Q: What does GGA-PBEsol give for the band of the symmetric Ge-H stretch of GeH3 bonded to Ge (one mode per cell) at the reacting site after the step GeH4(g) + Cl* → GeH3* + HCl(g) (at a surface Ge atom next to Si) on Cl/Si(001)-(2×1) (cell area 2.4 nm²) (remark: not checked against measurements; the product may have lower forms; rough, from few k-points)?
A: The infrared intensity per cell, sum of the two in-plane polarizations is 2.4 km/mol.

Task: estimate the HSE06 on r²SCAN geometries result for the intrinsic stacking fault on (111) in InAs [F-43m] (under 3% tensile strain along the plane's normal, counting the work against that constant stress, repeated every 51 Å) (remark: not checked against measurements; the cell has little or no gap).
Answer: calculated E_g without the fault 0.115 eV

Q: What does transition-state theory on optB88-vdW//r²SCAN+rVV10 (no better than guessing on published processes) give for the initial uptake of tetrakis(dimethylamido)zirconium with no inhibitor on bare TiN(100) versus hydroxylated monoclinic ZrO2(-111), with 4.5 bridging OH per nm² (p_precursor = 10 Pa) (remark: r2SCAN+rVV10 missed its lab check on sticking probabilities; first steps on ideal surfaces, not a film's selectivity; this approach missed its lab check on selectivity; uptake on TiN(100) may be too high; uptake on ZrO2 may be too high)?
A: The log10 of the uptake rate ratio, TiN(100) versus ZrO2, 150 °C is 0.0, the log10 of the uptake rate ratio, TiN(100) versus ZrO2, 250 °C is 0.0 and the log10 of the uptake rate ratio, TiN(100) versus ZrO2, 350 °C is 0.0.

Q: What does scalar-relativistic r²SCAN give for the Na–Sr pair (neutral atoms, isolated) (minimum-energy electronic state among those found)?
A: The ε_HOMO(R = 0.2 Å) is -4.51 eV, the ε_HOMO(R = 0.25 Å) is -3.61 eV, the ε_HOMO(R = 0.3 Å) is -4.72 eV, the ε_HOMO(R = 0.35 Å) is -4.10 eV, the ε_HOMO(R = 0.4 Å) is -3.82 eV and the ε_HOMO(R = 0.45 Å) is -3.58 eV.

Task: estimate the LAK ΔSCF on r²SCAN geometries result for an O atom (of a hydroxyl; neighbours Zn at 2.10 Å (which has 5 O), In at 2.23 Å (5 O), Ga at 2.30 Å (4 O); H at 0.970 Å; 0.97 Å from the defect) at interstitial H (charge -1; as a hydroxyl; nearest metals Zn at 2.5 Å, Ga at 2.5 Å, In at 2.7 Å, Ga at 2.8 Å and Ga at 2.8 Å) in amorphous InGaZnO_x (In/Ga/Zn molar ratio 2/2/1) (remark: a learned potential made the glass; metals trap two of the electrons, and in HSE06 such forms are almost never as stable as charge +1; without the cell's charged background, about 0.2 eV higher per unit of positive charge).
Answer: O 1s XPS binding energy shift vs. the mean over O atoms in the defect-free film 1.20 eV

Q: What does HSE06 hybrid DFT give for interstitial H near the interface of HfO2 on In-terminated InP(001) (0.1 Å into the amorphous HfO2 from interface 2, the lower cation-terminated (001) face of InP against HfO2, bonded to 1 O at charge +1, bonded to 1 O at charge -1) (remark: one site in one model; one charge is only metastable; includes a wider rearrangement of the stack; the H stays a proton, with its electrons on the stack's own atoms; this method missed its lab check; includes rebonding)?
A: The total mass-weighted displacement, +1/-1 is 25.9 amu^½ Å.

Task: estimate the r²SCAN on r²SCAN+rVV10 geometries result for the reaction Si-O + HBr → Si-Br + H-O of one molecule with one Si-O bond in PSG with a 1:8 P:Si atomic ratio (modeled as Si32P4O74) (local geometry of one site selected for a low transition state: Si–O 1.63 Å, Si–O–Si 126°, 4 O nearest neighbours at the attacked Si, 2 Si at the leaving O) (remark: not checked against measurements; the glass is a bond-switching model).
Answer: energy of the molecular precursor state relative to the gas-phase molecule plus the empty glass -0.06 eV

Task: estimate the binary-encounter-Bethe (BEB) theory on Hartree-Fock orbitals with an ωB97M-V threshold result for gaseous Mo(EtCp)2 (name: bis(ethylcyclopentadienyl)molybdenum) (remark: not checked against measurements; Hartree-Fock's electronic state may differ from DFT's).
Answer: maximum of the total ionization cross section σ_ion(E) for electron collisions 37.8 Å² and E(σ_max) for electron-impact ionization 72 eV

Q: What does r²SCAN+rVV10 give for N2O adsorbed on bare Pt(111) (coverage 0.94 per nm², intact) (remark: at best metastable, as a reacted form is lower in r2SCAN+rVV10)?
A: The surface deformation energy is 0.00 eV, the ΔE_def of the adsorbate is 0.00 eV, the interaction energy of the deformed adsorbate and surface is -0.29 eV, the nonlocal vdW term of the adsorption energy is -0.19 eV, the change in vibrational zero-point energy (ZPE) due to adsorption is 0.01 eV and the ω_max of the adsorbate (harmonic) is 2310 cm⁻¹.

Task: estimate the PBE0-D3(BJ) result for gaseous ReI(CO)5.
Answer: Re-I internuclear separation (center-ligand) 2.801 Å, shortest Re-C distance, centre to ligand 1.927 Å, r_max(Re–C), central atom to ligand 2.001 Å, IAO charge on the central Re 0.41 e and Bader partial charge on the Re centre 1.29 e

Q: What does harmonic transition-state theory on optB88-vdW//rev-vdW-DF2 give for the reaction CH* → C* + H* on Si-terminated TiSi(210) (axes b < c < a) (remark: the same calculation in rev-vdW-DF2 missed its lab check on barriers)?
A: The lg(k_fwd/s⁻¹) at 200 °C is -1.9, the lg(k_fwd/s⁻¹) at 300 °C is 0.7 and the lg(k_fwd/s⁻¹) at 400 °C is 2.6.

Q: What does PBE0-D3(BJ) give for the gas-phase reaction AlHMe2 + NH3 → AlHMe(NH2) + CH4?
A: The modulus of the imaginary harmonic frequency of the transition structure is 1434 cm⁻¹, the N-H distance of the breaking bond at the TS is 1.338 Å, the Al-C distance of the breaking bond at the TS is 2.172 Å, the C-H distance of the forming bond at the TS is 1.424 Å and the Al-N distance of the forming bond at the TS is 1.915 Å.

Task: estimate the HSE06 hybrid DFT result for wurtzite GaN with Zn on 6.25% of the cation sites and compensating vacancies on 2.08% of the N sites (single-domain, fully relaxed Ga45Zn3N47 supercell, one special quasi-random structure) (remark: not checked against measurements).
Answer: stress-form piezoelectric constant (e33) 0.78 C m⁻², stress-form piezoelectric constant (e31) -0.39 C m⁻², stress-form piezoelectric constant (e15) -0.29 C m⁻² and e31,eff of a substrate-clamped thin film -0.59 C m⁻²

Task: estimate the vdW-DF2 result for SiMe3(OMe) adsorbed on W(110), with half a layer of O in threefold hollows (2×1) (molecular adsorption, coverage 0.88 nm⁻²) (remark: not checked against measurements; at best metastable, as a reacted form is lower in r2SCAN+rVV10).
Answer: E_ad (negative values indicate attraction to the surface) -0.59 eV

Task: estimate the r²SCAN+rVV10 result for an N atom (bonded to 2 C and Hf, and to Mo of the surface; one of 3 alike) of intact adsorbed Hf(NMe2)4 on adsorbate-free Mo (110) facet (coverage 0.89 × 10¹⁴ cm⁻²).
Answer: min. N-C bond distance 1.46 Å, d_max(N–C) 1.47 Å, d(N–Hf) 2.15 Å, adsorbate–surface N–Mo bond length 2.32 Å and height h above the top non-H atom of the adsorbate-free slab 2.5 Å

Task: estimate the ωB97M-V//ωB97X-D3(BJ) result for the removal of one oxygen atom from an isolated MoO2I molecule to leave MoOI (remark: not checked against measurements).
Answer: D_0 6.03 eV

Q: What does ωB97M-V//r²SCAN+rVV10 give for the reaction N-H* + HfCl4 → N-HfCl3* + HCl at a full inhibitor layer of butyltrihydroxysilane (bound by Si(nBu)(OH)3 + NH2* → SiC4H11O3* + NH3; 3.4 per nm²), less one molecule per cell, on amorphous Si3N4 with 4.3 NH2 and 4.3 NH per nm² (1.16 nm² cell) (remark: not checked against measurements; its edge-sharing tetrahedra may be unusually reactive; one patch of a glass that a learned potential made; the reference layer relaxed to a lower form; the separated products may be too high; the slab has a lower form)?
A: The reaction energy including product desorption, relative to the separated reactants is 0.43 eV.

Task: estimate the DD-r²SCAN result for O-site F neighboring O-site N in InGaZnO4 [P2/m] (ordered-cation model, ground-state structure for each q) (remark: the pair may not be bound; its two charges lie on unlike sites or axes; not checked against measurements).
Answer: transition level ε(+/3+) measured from the VBM 0.85 eV, d(E_T − E_V)/dp, +3/+1 level -37 meV/GPa and pressure coefficient of the depth of the (+3/+1) charge transition level below the conduction band edge 60 meV/GPa

Q: What does HSE06 hybrid DFT give for Hf-site Sn neighboring H at an interstitial site in m-HfO2 (charge 0, spin 1/2, about C1 symmetry, nucleus: Sn with 6 O at 2.05 to 2.34 Å, part of the defect and with the most spin) (remark: this charge is never the stable one; the isotropic part lacks core polarization)?
A: The ¹¹⁹Sn isotropic hyperfine parameter is -26026 MHz and the axial component b of the tin-119 hyperfine tensor (A∥ = A_iso + 2b) is -70.8 MHz.

Task: estimate the B3LYP-D4/C-PCM result for the intermediate in the aqueous cleavage of the Si-Br bond of Si(SiH3)3-Br (a cluster model of silicon after a halogen's etch) by HF2⁻ (3 further explicit waters, etchant at 1 mol/L, associative path; at this point: adduct).
Answer: Si(central)–Br(leaving) bond length 2.877 Å, Si-F bond length (entering group) 1.745 Å and angle of the new bond relative to the bond to the leaving group 180 deg

Task: estimate the optB88-vdW//rev-vdW-DF2 result for CH2CCHCCH2 adsorbed on Al/Rh-terminated RhAl(110) (remark: the same calculation in rev-vdW-DF2 missed its lab check).
Answer: reaction energy of formation from gaseous CH4 and gaseous H2 5.33 eV

Q: What does rev-vdW-DF2 give for Ge_Sn point defect in suspended monolayer SnO?
A: The favoured charge state q for E_F in the middle of the gap is 0.00 e.

Q: What does PBE0-D3(BJ)//ωB97X-D3(BJ) give for the gas-phase dissociation TeMeBr → TeBr + CH3 (remark: not checked against measurements)?
A: The D_0 is 2.17 eV.

Q: What does r²SCAN-D4//PBE0-D3(BJ) give for the gas-phase reaction Y(OtBu)3 + H2O → Y(OH)(OtBu)2 + tBuOH (remark: not checked against measurements; the saddle lies below the separated products; the reactants first form a complex; the barrier from the reactants' complex may be much higher)?
A: The ΔH‡ (298 K), one step, relative to separated reactants is -89.3 kJ/mol.